Computed values

Crystal; Space group; Method; Lowest optical phonon frequency at Γ (imaginary shown as negative) [1/cm]
Na3Au2Br; P4/mmm; DFT-PBEsol; 39.38
HgZn2S3; R3m; DFT (LDA); 33.50